DFT results

Task: estimate the r2SCAN with the RPA's correction result for a neutral Mn vacancy in MnRhAl2 (space group I4/mmm).
Answer: formation energy of a neutral Mn vacancy including the random phase approximation correction -0.10 eV